Simulation summary

* DyAl3 (R-3m): r2SCAN shear modulus 57.3 GPa, Young's modulus 138 GPa, Poisson ratio (ν) 0.21, density ρ 5.27 g/cm3, bulk modulus (K) 77.5 GPa, Ranganathan–Ostoja-Starzewski anisotropy index 0.37 [experiment: DyAl3 (phase not stated): density = 5.267 g/cm³ (X-ray density)]